formula & system & theory & remark & In 3d core-level shift (CLS) from the mean In binding energy in the pristine film [eV] \\
\hline
amorphous In-Zn oxide (In:Zn = 2:1) & In atom (with a share of the trapped electrons; neighbours O at 2.07, 2.14 and 2.22 Å; nearest metal Zn at 2.58 Å; 1.84 Å from the defect) at an O vacancy (charge 0; the missing O was bonded to 3 In and 1 Zn; nearest metals Zn at 1.8 Å, In at 1.8 Å, In at 2.5 Å, In at 2.7 Å and Zn at 3.8 Å) & LAK ΔSCF on r2SCAN geometries & not checked against measurements; a learned potential made the glass & -0.57 \\
a-InGaZnO (In:Ga:Zn = 3:2:1) & In atom (neighbours O at 2.09, 2.12, 2.21, 2.33 and 2.45 Å; H at 1.85 Å; nearest metal Zn at 3.10 Å; 1.85 Å from the defect) at interstitial H (charge -1; as H on metal; nearest metals In at 1.9 Å, In at 1.9 Å, Zn at 2.3 Å, In at 2.7 Å and Ga at 3.3 Å) & LAK ΔSCF on r2SCAN geometries & not checked against measurements; a learned potential made the glass; usually not the lowest form at this charge; without the cell's charged background, about 0.2 eV higher per unit of positive charge & 0.33 \\